Calculations on Ta2HfSnSe8 in C2/m with DFT-r2SCAN (remark: doubtful: it includes the strain energy of another functional's geometry) yield an energy of mixing from TaSnSe4 and TaHfSe4 in the P2/m structure of 10.05 meV/atom.